Calculated properties

When the (0 0 1) facet of actinium rhodium nitride AcRhN (#131) is calculated with DFT (r2SCAN), the E_surf is 1.4 J/m2.
We ran r2SCAN+rVV10 on the (10-11) surface of BaSi2 (P6/mmm) and found that its E_surf is 0.5 J/m2.
When the (1 1 1) intermetallic ThAu4Pb surface (#216) is calculated with DFT (r2SCAN), the E_surf is 0.8 J/m2.
When the (10-12) intermetallic YZnGa surface (#194) is calculated with r2SCAN+rVV10, the E_surf is 1.3 J/m2.
We ran DFT-PBE on the (0 0 1) facet of lithium barium platinum germanide LiBaPtGe (#11) and found that its E_surf is 0.4 J/m2.
When the (10-1) surface of Ra2Pd2PtTl (Cm) is calculated with DFT (r2SCAN), the E_surf is 0.4 J/m2.
When the (0001) facet of calcium copper silicide Ca3Cu2Si2 (#166) is calculated with DFT (r2SCAN), the E_surf is 0.3 J/m2.
We ran DFT-PBE on the (1 1 1) intermetallic TaTc surface (#221) and found that its E_surf is 3.3 J/m2.
We ran DFT (r2SCAN) on the (1 1 0) intermetallic BaAl2 surface (#227) and found that its E_surf is 0.6 J/m2.
When the (10-11) LuHSe surface (#187) is calculated with r2SCAN+rVV10, the E_surf is 1.2 J/m2.
We ran DFT (r2SCAN) on the (1 0 3) facet of palladium actinium oxide PdAc2O4 (#139) and found that its E_surf is 1.0 J/m2.
We ran DFT-PBE on the (0 1 0) facet of zirconium telluride ZrTe5 (#63) and found that its E_surf is 0.0 J/m2.
When the (1 1 0) intermetallic Ca3Mg surface (#221) (same facet, different termination) is calculated with DFT-PBE, the E_surf is 0.6 J/m2.
When the (1 0 0) facet of zirconium sulfide Zr3S4 (#139) is calculated with r2SCAN+rVV10, the E_surf is 0.7 J/m2.
We ran DFT (r2SCAN) on the (1 1 0) IrB3S3 surface (#8) (remark: may be polar) and found that its E_surf is 1.0 J/m2.
We ran DFT (r2SCAN) on the (012) surface of WNiP (Pnma) (no spin) and found that its E_surf is 1.5 J/m2.
We ran r2SCAN+rVV10 on the (0 0 1) facet of gold zirconium chloride Au2ZrCl6 (#12) and found that its E_surf is 0.1 J/m2.
When the (1 0 0) facet of calcium nickel silicide CaNi2Si2 (#139) (treated as non-magnetic) is calculated with DFT (r2SCAN), the E_surf is 1.4 J/m2.
When the (10-13) surface of AcPtSi (P63/mmc) is calculated with DFT (r2SCAN), the E_surf is 1.2 J/m2.
Experimentally, InP (F-43m) has a surface energy of 0.86 J/m² ((110) face, fracture surface energy). When the (3 3 1) zinc-blende InP surface is calculated with r2SCAN+rVV10 (remark: may be polar), the E_surf is 1.1 J/m2.
We ran DFT (r2SCAN) on the (0001) facet of calcium aluminum silicide CaAlSi (#194) and found that its E_surf is 0.9 J/m2.
When the (001) surface of K3W2Co4As6 (I4/mmm) (another cut, no spin) is calculated with DFT (r2SCAN), the E_surf is 0.6 J/m2.
We ran DFT (r2SCAN) on the (010) surface of Ba2MgSi2 (Cmcm) and found that its E_surf is 0.3 J/m2.
When the (1 0 0) Li2CN2 surface (#139) is calculated with r2SCAN+rVV10, the E_surf is 0.5 J/m2.